Simulation summary

* W2RuNi (Pmm2), +1% [001] uniaxial strain: r2SCAN largest W–ligand distance in the first coordination shell 2.804 Å, mean transverse strain ε_trans -0.299 %
* Cu6SnWSe4S4 (Imm2), +1.6% (010) biaxial strain: HSE06 largest W–ligand distance in the first coordination shell 2.865 Å, relative change in the (010) interplanar spacing -1.309 %
* B19 WIr, +1.6% (001) biaxial strain: r2SCAN largest W–ligand distance in the first coordination shell 2.811 Å, relative change in the (001) interplanar spacing -0.976 %
* NiWO4 (P2/c), -1.5% biaxial strain in the (100) plane: HSE06 (remark: not the ground state) largest W–ligand distance in the first coordination shell 2.105 Å, relative change in the (100) interplanar spacing 1.545 %